Calculated properties

Task: estimate the r2SCAN+U result for Ag2NiNpO6 (silver nickel neptunium oxide) (R-3).
Answer: net magnetization 0.10 μ_B/atom

Task: estimate the r2SCAN+rVV10 result for C2H6Cd3I6N2O2 (Pnnm).
Answer: me* along c 0.83 m0 and electron effective mass along a 2.2 m0

Q: What does DFT (r2SCAN) give for Dy2AuAl6Si4 (dysprosium gold aluminum silicide) (R-3m)?
A: The incompressibility is 91 GPa.

Q: What does hybrid DFT (HSE06) give for CsAc(SO4)2 (P21/m)?
A: The calculated smallest direct gap is 7.62 eV, the calculated Eg (with SOC) is 7.56 eV and the calculated direct band gap with SOC is 7.62 eV.

Task: estimate the r2SCAN shifted to the HSE06 gap result for Li6ZnF8 (lithium zinc fluoride) (Fm-3m).
Answer: refractive index in the long-wavelength limit 1.40, optical dielectric constant 1.97, n(589 nm) 1.41, Abbe value 120, photon energy hν at the 1 per micron onset of direct absorption 9.96 eV and calculated offset of the absorption onset above the band gap 1.28 eV

Q: What does DFT (r2SCAN) give for SrPt2InGe (strontium platinum indium germanide) (P4/nmm)?
A: The calculated Eg (with SOC) is 0.00 eV.

Task: estimate the DFT (r2SCAN) result for the Mg-Ag-In compound Mg2AgIn (I4/mmm).
Answer: wavelength of the dip in R(λ) 720 nm and R at the reflectance dip 75 %

Q: What does r2SCAN+U shifted to the HSE06 gap give for Na3FeO3 (sodium iron oxide) (Cc)?
A: The photon energy hν at the 1 per micron onset of direct absorption is 3.89 eV, the calculated offset of the absorption onset above the band gap is 0.21 eV, the photon energy hν at the 10 per micron onset of direct absorption is 4.51 eV, the absorption coefficient at 589 nm from direct transitions is 0.00 per μm and the ideal PCE at 0.5 μm absorber thickness (direct transitions only) is 0.2 %.

Q: What does r2SCAN+U+rVV10 give for In2VBr4 (indium vanadium bromide) (Pbam)?
A: The average net Bader charge per In atom is 0.71 e, the average net Bader charge per V atom is 1.35 e and the average net Bader charge per Br atom is -0.69 e.

Task: estimate the DFT (r2SCAN) result for VFe3 (Fm-3m).
Answer: d ln M/d ln V 1.12 and modulus of hydrostatic compression 154 GPa

Task: estimate the DFT (r2SCAN) result for NdTeF (P4/nmm) (remark: 4f levels left out).
Answer: pressure coefficient of the band gap dE_g/dP -45.1 meV/GPa, calculated V(dE_g/dV) 3.38 eV, calculated rate of change of the minimum vertical gap with the natural logarithm of volume 3.38 eV and modulus of hydrostatic compression 74.8 GPa

Task: estimate the DFT (r2SCAN) result for KGdF4 (potassium gadolinium fluoride) (Pnma).
Answer: number of 3p electrons per potassium atom in filled states 6.0, occupied K 3p band center relative to the valence band maximum -9.23 eV, number of 5d electrons per gadolinium atom in filled states 0.9, occupied Gd 5d band center relative to the valence band maximum -2.24 eV, number of 4f electrons per gadolinium atom in filled states 7.0 and occupied Gd 4f band center relative to the valence band maximum -0.76 eV

Task: estimate the r2SCAN+rVV10 result for K2CuAuCl6 (potassium copper gold chloride) (I4/mmm).
Answer: minimum Cu–Cl interatomic distance 2.20 Å, minimum Au–Cl interatomic distance 2.36 Å and minimum K–Cl interatomic distance 3.49 Å

Task: estimate the r2SCAN+U result for Tl3V2F7 (thallium vanadium fluoride) (I4/mmm).
Answer: absolute value of the spin moment μS at the V site (SOC included) 2.25 Bohr magnetons

Task: estimate the DFT (r2SCAN) result for the La-Ag-Zn-Ga compound La2Ag3ZnGa4 (P-4m2).
Answer: volume-normalised absorption cross-section of a small spherical particle in water over 400–700 nm 21 μm²/μm³ and volume-normalised absorption cross-section of a small spherical particle in water over 700–1350 nm 6.2 μm²/μm³

Q: What does hybrid DFT (HSE06) give for CsRbMnF6 (cesium rubidium manganese fluoride) (F-43m)?
A: The largest absolute integrated magnetization in any Mn atomic sphere is 2.54 Bohr magnetons.

Q: What does DFT (r2SCAN) give for Hf5Se4 (hafnium selenide) (I4/m) (remark: metallic, and in good metals electrons carry most of the heat)?
A: The bulk-to-shear modulus ratio is 1.86, the longitudinal sound velocity vL is 3.93 km s⁻¹, the S-wave velocity VS is 2.20 km s⁻¹, the mean sound velocity vm is 2.45 km s⁻¹, the characteristic Debye temperature Θ is 264 K and the κL,min is 0.61 W m-1 K-1.

Q: What does DFT (r2SCAN) give for the Pd-Cu-Ag compound Pd6Cu2Ag (P-6m2)?
A: The plasma frequency is 6.20 eV, the root-mean-square Fermi velocity is 4.58 ×10⁵ m/s, the product of electrical resistivity ρ and carrier mean free path λ is 7.29 ×10⁻¹⁶ Ω m², the ωp,min is 4.59 eV, the max. plasma freq. is 6.86 eV and the ρλ product along the best axis is 5.77 ×10⁻¹⁶ Ω m².

Q: What does DFT (r2SCAN) give for RhRuTe4 (rhodium ruthenium telluride) (P21/c)?
A: The average net Bader charge per Rh atom is -0.18 e, the average net Bader charge per Ru atom is -0.06 e and the average net Bader charge per Te atom is 0.06 e.

Task: estimate the r2SCAN+rVV10 result for PrAl3Br12 (praseodymium aluminum bromide) (P3121) (remark: 4f levels left out).
Answer: calculated Eg 3.81 eV

Q: What does DFT (r2SCAN) give for Au2AgCuZr2Mg2 (P-4m2)?
A: The elastic modulus c11 is 182 GPa, the elastic modulus c12 is 65.1 GPa, the elastic modulus c13 is 102 GPa, the elastic modulus c33 is 146 GPa, the elastic modulus c44 is 56.1 GPa and the elastic modulus c66 is 23.5 GPa.

Task: estimate the r2SCAN shifted to the HSE06 gap + spin-orbit coupling result for Pb2NaIO6 (Fm-3m).
Answer: refractive index in the long-wavelength limit 2.21, optical dielectric constant 4.89, n(589 nm) 2.29, Abbe value 20, photon energy hν at the 1 per micron onset of direct absorption 3.99 eV and calculated offset of the absorption onset above the band gap 0.12 eV

Task: estimate the DFT (r2SCAN) result for La2Au4ZnBi (P-3m1).
Answer: plasma frequency 3.36 eV, root-mean-square Fermi velocity 5.45 ×10⁵ m/s, product of electrical resistivity ρ and carrier mean free path λ 26.3 ×10⁻¹⁶ Ω m², ωp,min 2.33 eV, max. plasma freq. 3.77 eV and ρλ product along the best axis 21.1 ×10⁻¹⁶ Ω m²

Task: estimate the DFT (r2SCAN) result for magnesium dimolybdate (MgMo2O7) (P21/c).
Answer: electron density-of-states effective mass 5.8 m0, effective conduction band density of states (300 K) 3.5e+20 per cm³, ΔE to next CB 0.00 eV, effective mass (holes) 17 m0, m*_DOS,h 19 m0 and VB effective density of states at 300 K 2.1e+21 per cm³